{"formula": "InAlTe3", "sg": "C2/m", "xc": "HSE06+D3(BJ)", "V/N [Å3/atom]": 31.2}
{"formula": "RhAu", "sg": "I41/amd", "xc": "DFT-HSE06", "V/N [Å3/atom]": 15.7}